Simulation summary

crystal  symmetry  functional  ΔE_coh (AFQMC − DFT) [eV atom⁻¹]
Mg2GaSbO6  R3, No. 146  AFQMC on cohesion (against r²SCAN)  -0.03
Ba3SrN2F2  Cm, No. 8  AFQMC on cohesion (against r²SCAN)  -0.08
Ag2ZnSnS4 (silver zinc tin sulfide)  I-42m, No. 121  AFQMC on cohesion (against r²SCAN)  0.05
inverse perovskite Sr3SbN  -  AFQMC on cohesion (against r²SCAN+rVV10)  -0.26
ilmenite-type cadmium metagermanate  -  AFQMC on cohesion (against r²SCAN)  0.02
GeSbSe  C2/m, No. 12  AFQMC on cohesion (against r²SCAN+rVV10)  -0.03
Cs3AgF6  I4/mmm  AFQMC on cohesion (against r²SCAN)  -0.08
lithium niobite (LiNbO2)  -  AFQMC on cohesion (against r²SCAN)  0.17